Relaxed structures from a DFT study of Os on W's site at the 1/2⟨111⟩ edge dislocation in W (Im-3m)

They can include metastable forms and reference structures, such as a clean host or a free molecule. Learned potentials proposed many of the starting structures, and made any amorphous part.

The defect in the dipole's cell (OsW608), relaxed in PBEsol with the first 428 atoms held:
609
Lattice="39.8148 0 0 0.4843 31.2347 -2.5757 0 0 7.7272" pbc="T T T"
W 0.711 15.689 -1.291
W 3.355 15.82 -1.294
W 16.659 15.759 -1.286
W 6.01 15.929 -1.294
W 14.012 15.882 -1.284
W 8.679 15.984 -1.291
W 11.351 15.967 -1.287
W 0.592 20.234 -1.29
W 3.272 20.339 -1.292
W 16.762 20.297 -1.286
W 5.967 20.417 -1.292
W 11.377 20.444 -1.288
W 14.076 20.389 -1.286
W 8.672 20.455 -1.29
W 0.388 24.712 -1.285
W 3.152 24.807 -1.289
W 16.925 24.777 -1.291
W 5.909 24.88 -1.291
W 8.663 24.918 -1.29
W 11.415 24.911 -1.289
W 14.168 24.861 -1.289
W 37.164 28.962 -1.287
W 40.011 29.091 -1.287
W 3.028 29.21 -1.289
W 17.08 29.177 -1.29
W 5.849 29.31 -1.29
W 14.257 29.289 -1.29
W 8.653 29.368 -1.291
W 11.45 29.361 -1.29
W 5.374 9.097 -0.057
W 7.901 9.272 -0.063
W 0.574 0.068 -0.001
W 17.627 0.074 -0.002
W 3.426 0.197 -0.001
W 14.772 0.211 -0.003
W 6.273 0.311 -0.003
W 11.928 0.324 0
W 9.102 0.365 -0.002
W 26.237 4.12 -0.001
W 29.012 4.095 0
W 31.789 4.123 0.001
W 23.455 4.192 0
W 34.573 4.195 0
W 20.657 4.295 0.002
W 37.372 4.295 -0.003
W 0.37 4.408 -0.006
W 17.84 4.415 0.005
W 3.21 4.536 -0.01
W 14.991 4.553 0.006
W 6.105 4.687 -0.01
W 12.079 4.715 -0.001
W 9.093 4.819 0
W 23.569 8.638 -0.002
W 26.292 8.576 -0.002
W 29.019 8.553 -0.001
W 31.748 8.574 0.001
W 34.474 8.634 0.002
W 20.855 8.729 0.001
W 37.193 8.722 -0.002
W 18.154 8.838 0.008
W 39.901 8.827 -0.008
W 2.76 8.949 -0.023
W 15.489 8.968 0.026
W 10.375 9.293 0.041
W 37.052 13.234 0.002
W 21.007 13.252 -0.003
W 18.364 13.384 -0.001
W 39.701 13.363 0
W 2.523 13.502 -0.004
W 15.731 13.528 0.002
W 5.157 13.643 -0.005
W 7.801 13.742 -0.004
W 13.098 13.666 0.002
W 10.452 13.753 0
W 39.592 17.923 -0.003
W 2.43 18.047 -0.005
W 5.097 18.148 -0.005
W 15.82 18.071 0.002
W 7.779 18.21 -0.003
W 10.468 18.217 0
W 13.151 18.166 0.002
W 39.41 22.452 0.003
W 2.308 22.552 -0.002
W 5.031 22.632 -0.004
W 15.933 22.578 -0.001
W 7.758 22.681 -0.003
W 10.486 22.687 -0.001
W 13.212 22.651 0
W 39.164 26.873 0.003
W 2.158 26.983 0
W 16.072 27.02 -0.002
W 4.952 27.076 -0.002
W 7.733 27.134 -0.003
W 10.508 27.145 -0.002
W 13.285 27.104 -0.001
W 21.919 31.124 0
W 36.119 31.087 -0.002
W 38.972 31.217 -0.001
W 12.895 9.13 0.063
W 7.845 6.914 1.249
W 25.276 1.925 1.288
W 28.078 1.872 1.288
W 30.875 1.887 1.288
W 22.458 2.027 1.288
W 33.685 1.962 1.288
W 36.509 2.071 1.286
W 19.623 2.152 1.289
W 39.346 2.193 1.285
W 2.385 2.325 1.284
W 16.77 2.29 1.288
W 13.895 2.44 1.286
W 5.261 2.468 1.286
W 8.141 2.579 1.282
W 11.014 2.568 1.288
W 28.098 6.325 1.287
W 30.85 6.332 1.288
W 22.591 6.436 1.289
W 25.346 6.362 1.287
W 33.605 6.383 1.288
W 19.829 6.534 1.292
W 36.365 6.465 1.286
W 17.058 6.646 1.3
W 39.13 6.564 1.281
W 2.091 6.674 1.271
W 4.908 6.789 1.259
W 14.248 6.765 1.31
W 11.331 6.902 1.325
W 25.418 10.831 1.284
W 28.12 10.79 1.286
W 30.826 10.796 1.288
W 33.528 10.847 1.29
W 22.728 10.913 1.284
W 36.219 10.936 1.29
W 20.054 11.022 1.287
W 38.894 11.047 1.287
W 17.401 11.149 1.293
W 1.731 11.175 1.279
W 4.355 11.326 1.27
W 14.775 11.3 1.302
W 6.958 11.479 1.267
W 9.565 11.543 1.288
W 12.173 11.461 1.306
W 38.766 15.598 1.287
W 1.592 15.734 1.284
W 17.539 15.714 1.289
W 14.896 15.844 1.292
W 4.239 15.86 1.281
W 12.24 15.945 1.29
W 6.899 15.955 1.283
W 9.57 15.986 1.287
W 1.483 20.271 1.284
W 4.169 20.369 1.283
W 6.868 20.435 1.285
W 12.278 20.431 1.289
W 14.973 20.361 1.29
W 9.574 20.457 1.287
W 1.309 24.746 1.289
W 4.072 24.835 1.286
W 15.086 24.836 1.286
W 6.828 24.898 1.285
W 9.58 24.921 1.286
W 12.332 24.899 1.287
W 38.115 29.006 1.289
W 1.141 29.131 1.288
W 18.025 29.135 1.285
W 3.97 29.246 1.286
W 6.786 29.336 1.285
W 12.383 29.343 1.285
W 15.196 29.255 1.286
W 9.586 29.374 1.285
W 3.644 8.994 2.544
W 6.228 9.16 2.504
W 8.746 9.3 2.54
W 18.579 0.028 2.575
W 1.525 0.112 2.575
W 4.377 0.238 2.574
W 15.724 0.166 2.573
W 7.218 0.338 2.571
W 12.874 0.291 2.574
W 10.042 0.362 2.574
W 27.163 4.106 2.575
W 29.937 4.099 2.576
W 32.716 4.143 2.576
W 24.384 4.164 2.575
W 35.505 4.226 2.575
W 21.591 4.258 2.577
W 38.308 4.331 2.572
W 1.313 4.449 2.568
W 18.781 4.373 2.579
W 15.946 4.505 2.583
W 4.167 4.583 2.566
W 7.089 4.737 2.574
W 13.058 4.661 2.581
W 10.076 4.81 2.566
W 24.476 8.614 2.573
W 27.2 8.563 2.574
W 29.928 8.555 2.576
W 32.656 8.59 2.577
W 21.758 8.696 2.575
W 35.381 8.661 2.577
W 19.052 8.8 2.581
W 38.098 8.755 2.572
W 0.982 8.865 2.564
W 16.375 8.921 2.593
W 13.754 9.07 2.625
W 11.222 9.255 2.642
W 35.28 13.158 2.579
W 19.244 13.339 2.574
W 37.936 13.276 2.577
W 0.766 13.408 2.574
W 16.608 13.479 2.577
W 3.401 13.55 2.571
W 13.976 13.623 2.578
W 6.037 13.683 2.571
W 11.336 13.732 2.577
W 8.685 13.758 2.573
W 0.66 17.966 2.572
W 16.705 18.033 2.577
W 3.317 18.084 2.57
W 14.043 18.138 2.578
W 5.99 18.174 2.571
W 8.675 18.219 2.573
W 11.364 18.205 2.576
W 0.498 22.487 2.577
W 16.838 22.548 2.574
W 3.215 22.581 2.572
W 14.12 22.63 2.576
W 5.939 22.653 2.572
W 8.667 22.688 2.573
W 11.395 22.68 2.575
W 40.102 26.911 2.577
W 3.09 27.016 2.574
W 17.005 26.986 2.572
W 5.88 27.1 2.573
W 8.658 27.144 2.573
W 11.433 27.137 2.574
W 14.212 27.08 2.574
W 34.218 31.004 2.575
W 37.07 31.13 2.574
W 20.015 31.216 2.575
W 3.022 6.712 3.841
W 5.87 6.835 3.829
W 5.223 11.382 3.842
W 7.826 11.514 3.846
W 26.212 1.9 3.864
W 29.01 1.869 3.864
W 31.81 1.906 3.864
W 23.399 1.989 3.863
W 34.625 1.996 3.863
W 20.57 2.109 3.864
W 37.454 2.111 3.861
W 0.48 2.236 3.86
W 17.724 2.243 3.864
W 3.342 2.372 3.86
W 14.856 2.39 3.862
W 6.223 2.512 3.862
W 11.973 2.532 3.86
W 9.099 2.584 3.859
W 26.263 6.345 3.862
W 29.015 6.322 3.863
W 31.768 6.345 3.864
W 23.51 6.408 3.863
W 34.524 6.407 3.863
W 20.75 6.499 3.866
W 37.286 6.497 3.86
W 0.238 6.599 3.854
W 17.984 6.607 3.872
W 15.193 6.724 3.884
W 8.96 6.919 3.85
W 12.319 6.864 3.899
W 26.318 10.813 3.861
W 29.022 10.786 3.862
W 31.728 10.808 3.864
W 23.624 10.882 3.859
W 34.427 10.874 3.866
W 20.943 10.983 3.861
W 37.113 10.971 3.865
W 18.283 11.105 3.866
W 39.78 11.088 3.86
W 2.609 11.222 3.852
W 15.648 11.246 3.874
W 13.041 11.413 3.883
W 10.437 11.53 3.874
W 39.646 15.643 3.862
W 18.419 15.668 3.863
W 2.473 15.778 3.858
W 15.778 15.802 3.867
W 5.124 15.897 3.857
W 13.127 15.916 3.867
W 7.788 15.974 3.86
W 10.46 15.981 3.864
W 39.518 20.195 3.863
W 2.377 20.306 3.859
W 15.868 20.331 3.865
W 5.068 20.395 3.859
W 7.77 20.447 3.861
W 13.178 20.412 3.865
W 10.476 20.453 3.863
W 39.28 24.678 3.868
W 2.231 24.778 3.863
W 16.005 24.808 3.861
W 4.99 24.859 3.861
W 7.746 24.911 3.861
W 10.498 24.919 3.862
W 13.25 24.882 3.862
W 39.063 29.049 3.864
W 18.971 29.092 3.86
W 2.086 29.171 3.863
W 16.137 29.217 3.861
W 4.91 29.28 3.861
W 13.319 29.319 3.861
W 7.72 29.356 3.861
W 10.518 29.371 3.861
W 16.676 0.12 5.149
W 5.325 0.277 5.149
W 13.822 0.253 5.149
W 8.161 0.356 5.148
W 36.438 4.259 5.149
W 39.246 4.369 5.146
W 2.259 4.491 5.142
W 5.133 4.634 5.141
W 11.078 4.768 5.137
W 25.384 8.593 5.149
W 39.001 8.79 5.146
W 1.873 8.905 5.135
W 4.513 9.043 5.108
W 7.064 9.223 5.073
W 20.125 13.295 5.148
W 1.645 13.455 5.149
W 4.278 13.598 5.146
W 6.918 13.717 5.147
W 38.711 17.879 5.149
W 1.544 18.008 5.147
W 4.206 18.118 5.146
W 6.884 18.195 5.147
W 4.122 22.608 5.147
W 6.848 22.669 5.148
W 17.939 26.949 5.147
W 6.806 27.119 5.148
W 9.583 27.148 5.149
W 15.141 27.052 5.149
W 39.438 0.025 5.15
W 2.475 0.155 5.151
W 10.984 0.347 5.151
W 25.311 4.14 5.151
W 28.088 4.098 5.151
W 30.863 4.108 5.152
W 22.524 4.224 5.152
W 33.644 4.167 5.151
W 19.72 4.334 5.154
W 16.896 4.459 5.158
W 14.028 4.606 5.156
W 8.095 4.783 5.159
W 28.11 8.556 5.15
W 30.838 8.562 5.152
W 33.565 8.611 5.153
W 22.663 8.666 5.15
W 36.287 8.69 5.151
W 19.952 8.763 5.154
W 17.263 8.878 5.163
W 14.616 9.017 5.187
W 12.057 9.2 5.225
W 9.556 9.3 5.156
W 36.167 13.195 5.154
W 38.819 13.319 5.152
W 17.486 13.431 5.151
W 14.854 13.577 5.154
W 12.218 13.703 5.154
W 9.568 13.762 5.15
W 17.589 17.992 5.153
W 14.932 18.106 5.154
W 9.572 18.221 5.15
W 12.259 18.189 5.153
W 1.403 22.52 5.151
W 15.027 22.606 5.151
W 9.577 22.69 5.15
W 12.304 22.668 5.151
W 38.225 26.834 5.155
W 1.223 26.947 5.152
W 4.022 27.047 5.15
W 12.358 27.123 5.15
W 35.168 31.045 5.15
W 20.968 31.17 5.151
W 38.021 31.173 5.15
W 27.145 1.883 6.44
W 29.943 1.875 6.44
W 32.746 1.932 6.439
W 24.338 1.955 6.439
W 35.567 2.032 6.438
W 21.515 2.067 6.44
W 18.675 2.197 6.44
W 38.399 2.151 6.436
W 1.431 2.28 6.436
W 15.814 2.339 6.439
W 4.301 2.42 6.437
W 12.933 2.49 6.436
W 7.182 2.55 6.436
W 10.057 2.582 6.439
W 27.181 6.332 6.438
W 29.933 6.325 6.439
W 24.428 6.383 6.439
W 32.686 6.362 6.44
W 35.444 6.435 6.438
W 21.671 6.467 6.441
W 38.208 6.53 6.435
W 1.163 6.636 6.426
W 18.907 6.569 6.446
W 3.961 6.749 6.413
W 6.849 6.882 6.393
W 27.219 10.799 6.437
W 29.924 10.788 6.439
W 32.629 10.825 6.441
W 21.835 10.947 6.436
W 24.52 10.855 6.435
W 35.324 10.903 6.442
W 38.005 11.008 6.439
W 0.849 11.131 6.433
W 19.167 11.063 6.44
W 16.523 11.196 6.447
W 3.483 11.273 6.424
W 6.089 11.435 6.417
W 8.694 11.537 6.429
W 37.886 15.553 6.44
W 16.128 6.685 6.456
W 13.293 6.811 6.466
W 10.273 6.922 6.451
W 13.906 11.357 6.457
W 11.304 11.501 6.455
W 27.28 19.738 -1.301
W 29.886 19.718 -1.279
W 32.487 19.831 -1.268
W 24.678 19.877 -1.313
W 22.065 20.044 -1.299
W 35.101 19.98 -1.275
W 37.741 20.113 -1.284
W 19.426 20.181 -1.291
W 28.586 24.284 -1.287
W 25.318 24.411 -1.321
W 34.646 24.495 -1.264
W 22.474 24.558 -1.305
W 37.435 24.605 -1.277
W 19.69 24.676 -1.297
W 25.679 28.736 -1.288
W 28.549 28.651 -1.286
W 31.422 28.701 -1.288
W 34.304 28.831 -1.286
W 22.793 28.897 -1.288
W 19.924 29.046 -1.29
W 31.778 24.379 -1.245
W 26.512 22.026 -0.099
W 29.025 13.024 0
W 23.665 13.137 -0.005
W 26.338 13.053 -0.004
W 31.713 13.05 0.002
W 34.389 13.128 0.003
W 26.369 17.526 0
W 29.021 17.488 -0.003
W 31.672 17.539 0.001
W 23.736 17.661 -0.005
W 34.31 17.656 0.004
W 21.106 17.809 -0.002
W 36.947 17.791 0.001
W 18.47 17.948 0.001
W 28.99 21.936 0.03
W 23.966 22.218 -0.045
W 34.063 22.209 0.039
W 36.715 22.338 0.014
W 21.326 22.365 -0.015
W 18.644 22.482 -0.005
W 27.562 26.433 0.007
W 30.54 26.472 -0.004
W 24.591 26.62 -0.005
W 33.483 26.622 0.01
W 21.71 26.782 -0.007
W 36.343 26.753 0.009
W 18.879 26.911 -0.004
W 27.613 30.889 0
W 30.435 30.887 0.003
W 24.779 30.982 -0.001
W 33.272 30.97 0.001
W 31.493 22.042 0.078
W 25.468 15.324 1.283
W 28.136 15.257 1.286
W 30.807 15.276 1.289
W 22.816 15.439 1.283
W 33.471 15.353 1.292
W 36.121 15.469 1.29
W 20.176 15.574 1.285
W 28.147 19.705 1.28
W 30.752 19.746 1.31
W 25.546 19.821 1.262
W 33.356 19.877 1.309
W 22.94 19.991 1.273
W 35.978 20.026 1.297
W 20.309 20.138 1.283
W 38.627 20.155 1.289
W 17.652 20.261 1.289
W 29.773 24.307 1.323
W 26.309 24.353 1.25
W 32.752 24.42 1.318
W 23.416 24.516 1.267
W 35.581 24.531 1.308
W 20.616 24.638 1.276
W 38.359 24.641 1.296
W 17.847 24.746 1.283
W 29.504 28.648 1.293
W 26.638 28.691 1.287
W 32.382 28.74 1.287
W 23.756 28.841 1.289
W 35.261 28.876 1.29
W 20.878 28.999 1.286
W 27.348 21.962 2.505
W 24.83 22.16 2.518
W 27.233 13.038 2.572
W 29.922 13.025 2.577
W 24.554 13.104 2.571
W 32.606 13.073 2.578
W 21.891 13.21 2.571
W 27.258 17.509 2.574
W 29.911 17.483 2.573
W 24.616 17.616 2.575
W 32.554 17.573 2.58
W 35.189 17.7 2.579
W 21.985 17.761 2.572
W 37.827 17.836 2.575
W 19.351 17.904 2.576
W 32.336 22.107 2.644
W 22.215 22.32 2.552
W 34.94 22.254 2.603
W 19.542 22.445 2.569
W 37.608 22.376 2.586
W 28.545 26.404 2.581
W 31.539 26.525 2.581
W 25.574 26.551 2.576
W 22.662 26.733 2.568
W 34.443 26.668 2.586
W 37.287 26.794 2.582
W 19.818 26.871 2.57
W 25.727 30.943 2.574
W 28.554 30.876 2.577
W 31.378 30.907 2.578
W 22.877 31.072 2.576
W 29.814 21.951 2.656
W 26.413 19.775 3.847
W 23.812 19.939 3.846
W 24.361 24.472 3.837
W 21.543 24.599 3.848
W 26.356 15.295 3.86
W 29.026 15.257 3.863
W 31.698 15.293 3.867
W 23.699 15.397 3.857
W 34.355 15.389 3.868
W 21.056 15.528 3.86
W 37.003 15.511 3.865
W 29.017 19.696 3.861
W 31.621 19.785 3.891
W 34.227 19.931 3.88
W 21.189 20.092 3.855
W 36.859 20.07 3.871
W 18.541 20.222 3.863
W 27.329 24.278 3.863
W 30.821 24.345 3.907
W 33.707 24.461 3.891
W 36.51 24.568 3.879
W 18.769 24.712 3.857
W 27.594 28.661 3.862
W 30.463 28.667 3.867
W 24.718 28.786 3.864
W 33.344 28.785 3.865
W 21.834 28.949 3.862
W 36.216 28.921 3.866
W 28.129 13.026 5.15
W 25.445 13.076 5.147
W 22.775 13.171 5.147
W 25.495 17.573 5.149
W 22.861 17.71 5.147
Os 28.167 21.88 5.132
W 25.679 22.106 5.075
W 23.095 22.273 5.119
W 20.438 22.407 5.141
W 17.741 22.516 5.148
W 29.539 26.423 5.145
W 23.623 26.68 5.145
W 20.762 26.827 5.145
W 26.672 30.912 5.149
W 30.818 13.035 5.153
W 33.499 13.097 5.154
W 28.14 17.49 5.15
W 30.79 17.51 5.153
W 33.433 17.612 5.155
W 36.068 17.747 5.154
W 20.23 17.858 5.151
W 30.634 22.013 5.229
W 33.189 22.164 5.203
W 35.822 22.298 5.171
W 38.507 22.414 5.158
W 26.564 26.483 5.159
W 32.516 26.574 5.165
W 35.395 26.711 5.162
W 29.494 30.877 5.153
W 32.324 30.935 5.153
W 23.829 31.026 5.152
W 27.245 15.273 6.436
W 29.917 15.261 6.44
W 32.584 15.321 6.444
W 24.581 15.355 6.433
W 35.239 15.428 6.443
W 21.935 15.483 6.435
W 19.297 15.62 6.438
